Task: estimate the PET-OMAD-S (machine-learned potential) result for Ta2NbC3 in C2/m.
Answer: G_VRH 149.7 GPa, Young's modulus E in the Hill approximation 384.7 GPa, ν (Hill average) 0.284, longitudinal wave velocity of the polycrystalline aggregate 6.338 km/s, S-wave velocity of the polycrystalline material 3.478 km/s and Debye temperature from elastic constants 519.5 K

Q: What does HSE06@PBE give for the (010) facet of GeSi2 in Imma (5.8 Å film, hydrogen-capped)?
A: The E_vac − E_CBM is 2.89 eV.

Q: What does PBE give for neutral V_S in Zn2SSe in R3m (28-atom cell, from the pure elements) (remark: doubtful: it includes the strain energy of another functional's geometry)?
A: The E_form is 3.31 eV.

Task: estimate the HSE06@PBE result for the (001) facet of orthorhombic barium chloride (18.7 Å film).
Answer: theoretical band gap Eg 6.40 eV

Q: What does PBEsol give for N_C (site 2 of 2) in tin carbide in P63mc (6.25% N)?
A: The a-axis lattice constant is 3.559 Å, the c-axis length is 11.64 Å, the average of the 4 shortest interatomic distances from the doping site is 2.199 Å and the volume change per atom is 0.251 %.

Task: estimate the PET-OMat-S (machine-learned potential) result for Cs4PBr in R-3m.
Answer: lowest zone-center optical phonon frequency (negative if imaginary) 31.31 cm^-1

Q: What does rev-vdW-DF2 give for O1-cobalt dioxide in P-3m1?
A: The electronic density of states near the Fermi level (within about 0.2 eV) is 0.909 states/eV per atom, the mean Fermi velocity ⟨vF⟩ is 1.639 10⁵ m/s, the spin polarization P close to the Fermi level is -41.20 % and the maximum spin magnetic moment on a single atom is 0.500 μ_B.

Q: What does PBEsol give for Sr2ZrTiO6 in P4/mmm?
A: The density is 5.255 g/cm^3, the average distance from each atom to its closest neighbor is 2.142 Å, the a-axis lattice constant is 5.664 Å, the c-axis length is 4.041 Å and the average distance from Sr to its 12 nearest neighbors is 2.841 Å.